First-principles data

Q: What does ωB97X-D3(BJ) give for gaseous CdMe2 (name: dimethylcadmium)?
A: The Cd(center)–C(ligand) distance is 2.112 Å and the angle between two Cd–C bonds is 180 deg.